Simulation summary

Within B2GP-PLYP-D3(BJ)//ωB97X-D3(BJ), the gas-phase dissociative ionization e⁻ + PH2Et → PHEt⁺ (rearranged) + H + 2 e⁻ (remark: not checked against measurements) is found to have a 0 K thermochemical threshold energy of 11.32 eV.

Within ωB97X-D3(BJ), the reactant complex of the gas-phase abstraction Ru(C6H6)(chd) + Cl → Ru(cyclo[CH2CHCHCHCHCH])(C6H6) + HCl (doublet; chd: 1,3-cyclohexadiene) is found to have a r_C–H (bond cleaved in the reaction) of 1.10 Å, a bond order (Mayer) of the C–H bond broken on going from reactants to products of 0.94, a Cl–H distance (bond formed in the reaction) of 3.32 Å and a MBO of the Cl–H bond that forms in the reaction of 0.00.

Within r2SCAN, the complex formed by a substitutional carbon impurity and a substitutional gold impurity (CSi–AuSi) in diamond cubic Si in Fd-3m (charge +1, Cs but nearly C3v symmetry, local vibrational mode: the 2nd highest of 2) is found to have a ¹²C→¹³C isotope shift of the harmonic frequency for the defect's C atom of -18.8 cm^-1.

the C + P system (two neutral atoms in free space) (lowest state found, referenced to the free atoms) was studied in scalar-relativistic PBE0 (remark: not checked against measurements), where its pair potential V(r) at r = 1.3 Å equals -2.670 eV and its pair potential V(r) at r = 1.4 Å equals -4.557 eV.

Ta on Zr's site in Pb2ZrTiO6 in R3m was studied in r2SCAN, where its tantalum Bader net charge at a total defect charge of +1 equals 2.98 e.

Within B2GP-PLYP-D3(BJ)//ωB97X-D3(BJ), the gas-phase dissociation AlMe2(GeH3) → AlMe2 + GeH3 (remark: not checked against measurements) is found to have an energy required to break the bond at T = 0 K of 3.00 eV.

the elementary step PtCl* → Pt* + Cl* on the Si-terminated (011) facet of PtSi (indexed in the cell with b < a < c) was studied in r2SCAN+rVV10//rev-vdW-DF2 (remark: this method puts whole depositions too far uphill), where its energy change of the surface reaction, each species adsorbed on its own equals -0.41 eV.

Within transition-state theory on rev-vdW-DF2//r2SCAN+rVV10, the reaction [C4H7O2]* + Hf(NMe2)4 → NMe2* + [C4H7O2]Hf(NMe2)3 (Hf(NMe2)4 = tetrakis(dimethylamido)hafnium) at a full inhibitor layer of butanoic acid (bound by nPrCOOH + OH* → C4H7O2* + H2O; 3.4 per nm²), less one molecule per cell, on amorphous SiO2 with 4.1 OH per nm² (1.45 nm² cell, gas at 10 Pa) (remark: not checked against measurements; a higher saddle may lie on the way; an unconfirmed saddle; one patch of a glass that a learned potential made; the by-product is still bonded; the slab has a lower form; with estimated vibrations) is found to have a log10 of the site-normalised net rate (s⁻¹) at 150 °C, parallel reactions not considered of -11.6, a log10 of the site-normalised net rate (s⁻¹) at 250 °C, parallel reactions not considered of -10.4 and a log10 of the site-normalised net rate (s⁻¹) at 350 °C, parallel reactions not considered of -9.6.

Within PBEsol + Landauer transport, W at the Σ5 (210)[001] symmetric tilt grain boundary in fcc Cu (substituting for Cu, 7.0 solute atoms per nm²) (remark: the same calculation in r2SCAN missed its lab check on pure metals' clean boundaries; may not be converged) is found to have a solute contribution to the specific grain boundary resistance of 0.926 fΩ m², an AR of 1.06 fΩ m², an average probability of electron reflection of 55.3 % and an area-normalized Landauer conductance of 0.5191 ×10¹⁵ S/m².

Within optB88-vdW//rev-vdW-DF2, the reaction cyclo[CCH(O)CH2CH2CHCH]* → cyclo[CCH(O)CH2CHCHCH]* + H* on Ru(10-11) (remark: not checked against measurements) is found to have an energy change of the surface reaction, each species adsorbed on its own of -0.39 eV.

Mo in Im-3m ((100) equi-biaxial tensile straining with free Poisson relaxation perpendicular to the plane) was studied in r2SCAN, where its true stress averaged over the two in-plane directions at ε_biax = 0.8% equals 4.24 GPa, its true stress averaged over the two in-plane directions at ε_biax = 2% equals 10.2 GPa, its true stress averaged over the two in-plane directions at ε_biax = 4% equals 18.9 GPa, its true stress averaged over the two in-plane directions at ε_biax = 6% equals 25.7 GPa, its true stress averaged over the two in-plane directions at ε_biax = 8% equals 30.3 GPa and its true stress averaged over the two in-plane directions at ε_biax = 8.5% equals 30.6 GPa.

Within rev-vdW-DF2//r2SCAN+rVV10, the reaction [C5H4N]* + HfCp(NMe2)3 → NMe2* + [C5H4N]Hf(C5H5)(NMe2)2* (HfCp(NMe2)3 = (cyclopentadienyl)tris(dimethylamido)hafnium) at a full inhibitor layer of pyridine (bound by pyridine → C5H4N* + ½ H2; 4.7 per nm²) on bare W(110) (1.48 nm² cell) (remark: not checked against measurements; from a constrained structure, not a true saddle) is found to have an E_TS relative to the separated reactants of 5.67 eV and an E_a from the adsorbed state of 6.27 eV.

Within PBEsol, wurtzite-structure AlN containing 12.5 at.% zinc and 12.5 at.% silicon relative to total cations (no applied stress, one SQS realization with cell contents Al36Zn6Si6N48) (remark: not checked against measurements) is found to have a unit-cell dimension a of 3.108 Å and a cell parameter c of 5.004 Å.

Within scalar-relativistic r2SCAN, the As + Te system (two neutral atoms in free space) (μ < 0 if Te is δ−, lowest-energy electronic solution found) is found to have a net electric dipole at a pair distance of 0.3 Å of -3.01 D, a net electric dipole at a pair distance of 0.35 Å of -0.91 D, a net electric dipole at a pair distance of 0.45 Å of -0.81 D, a net electric dipole at a pair distance of 0.5 Å of -3.12 D, a net electric dipole at a pair distance of 0.6 Å of -0.79 D and a net electric dipole at a pair distance of 0.7 Å of -0.58 D.

Within LAK on r2SCAN geometries, a Ga atom (neighbours O at 1.85, 1.87 and 1.92 Å; H at 1.58 Å; nearest metal Zn at 2.81 Å; 1.58 Å from the defect) at an O vacancy holding one H (charge +1; as H on metal; the missing O was bonded to 2 Ga and 1 Zn; nearest metals Ga at 1.8 Å, Zn at 2.2 Å, Ga at 2.8 Å, Ga at 3.1 Å and Ga at 3.3 Å) in a-GaZnO (Ga:Zn = 2:1) (remark: such values missed their lab check; a learned potential made the glass) is found to have a C_Q(⁷¹Ga) of 19.1 MHz and a quadrupole asymmetry parameter η of 0.74.

Within PBEsol ΔSCF on r2SCAN+rVV10 geometries, a surface Ru atom (bonded to 6 Al and 4 Ru, and to Mo of the adsorbate; level with the adsorbate-free surface's top heavy atom) beside reacted MoOCl4 (split into Cl3MoO (on Al and Ru) and Cl (on Al and Ru)) on clean (110) surface of RuAl (adsorbate coverage of 1.00 per nm²) (remark: its lab check passed, but had no case like this; its calibration, in a metal, may not carry over; other products may be lower) is found to have a binding energy of the Ru 3d5/2 photoemission line (zero at the Fermi level, calibrated using one measured line) of 279.25 eV.